DFT results

Compound, Case, Method, Remark, Result
"methylated amorphous SiO2 (a model of SiOCH), with 2.8 Si-CH3 and 1.4 OH per nm², carrying the product of Ru(chd)(CO)3 → Ru(chd)(CO)2* + CO", "reaction Ru(chd)(CO)2* + H2 → RuH(CO)2(chd·H)* (and then RuC8H10O2 leaves to the gas), surface cell area 1.45 nm²", rev-vdW-DF2//r²SCAN+rVV10, not checked against measurements; one patch of a glass that a learned potential made; the slab may have a lower form, "activation energy from the adsorbed state 0.37 eV; apparent activation energy relative to the separated reactants 0.28 eV; highest energy barrier from a minimum lying on the path itself 0.62 eV; energy change of reaction from isolated reactants to adsorbed products -0.50 eV; overall reaction energy, separated reactants to separated products 0.11 eV; gaseous product desorption energy 0.60 eV"
Si(110) surface with all other surface sites capped by H, "reaction Br* + H* → HBr(g) (recombinative desorption) at two bonded surface atoms (Si-Br and Si-H), 1.25 nm² supercell", HSE06-D3(BJ)//r²SCAN+rVV10 with a ωB97M-V cluster correction, r2SCAN+rVV10 missed its lab check on barriers; the saddle may be that of another motion, "E_act 3.02 eV; reverse activation energy from the adsorbed products -0.04 eV; overall activation energy, largest rise from any state to a later one, with desorption included 3.22 eV"